As1 O4 Sc4 in I4/m, no. 87 was studied in MACE-MPA-0 (machine-learned potential), where its formation energy equals -2.91 eV per atom.

Au2 C1 Zr2 in R-3m, no. 166 (at the lattice parameters of Ti2Au2C) was studied in MACE-MPA-0 (machine-learned potential), where its bulk modulus equals 292 GPa.

Al2 Cu3 Ni2 Pt3 in Pm, no. 6 (at the lattice parameters of Ni2Cu3Ag3Al2) was studied in DFT-LDA, where its density of states within about 0.2 eV of the Fermi level equals 0.850 states/eV per atom, its spin polarisation near the Fermi level equals -34.53 % and its largest spin moment on one atom equals 0.401 μB.

Within PET-OMat-S (machine-learned potential), Nb3 Pt5 in P4/mmm, no. 123 is found to have a lowest optical phonon at the zone centre (negative if imaginary) of 44.20 cm⁻¹.

Within DFT (PBEsol), NaAgC2 in P42/mmc is found to have a density of 3.028 g/cm³, a mean distance to the nearest neighbour of 1.887 Å, a lattice constant a of 5.166 Å, a lattice constant c of 6.367 Å and a mean distance from the Na site to its 8 nearest neighbours of 3.097 Å.

Ca2 Ni3 in P-3m1, no. 164 was studied in HSE06 hybrid DFT (remark: without LO-TO splitting), where its highest zone-center phonon equals 283 cm⁻¹.

C3 Lu1 N1 Y7 in R3m, no. 160 (P = 4.5 GPa) was studied in r2SCAN meta-GGA, where its density of states within about 0.4 eV of the Fermi level equals 0.662 states/eV per atom.

Within SevenNet-l3i5 (machine-learned potential), Nb1 Ni2 V3 in P4/mmm, no. 123 is found to have a volume of 13.3 Å³ per atom.